Simulation summary

crystal & case & theory & remark & result \\
\hline
fluorinated wurtzite ZnO(10-10), with 11.9 F per nm² & reaction Zn(C2H5)* + F* → Zn vacancy + ZnF(C2H5)(g) at a top Zn atom (originally bonded to 4 F and 1 O), 1.34 nm² cell & ωB97M-V//r2SCAN+rVV10 & not checked against measurements; the surface is metastable, as it has a lower form & desorption energy of the etch product 1.76 eV \\
Rh_4 on the α-cristobalite SiO$_2$(101) surface, surface Cl concentration 4.9 nm⁻² & lowest-lying isomer found, unreacted with the support & rev-vdW-DF2 & the same calculation in r2SCAN+rVV10 missed its lab check; rests on an intact structure that is metastable against reacting with the surface & binding energy per atom against isolated adatoms (positive if bound) 1.56 eV; energy to detach one atom as an isolated adatom 3.25 eV; energy per atom relative to the bulk metal 2.89 eV; binding energy per atom against free atoms (positive if bound) 3.22 eV; energy to split into adsorbed clusters of 2 and 2 atoms 4.03 eV \\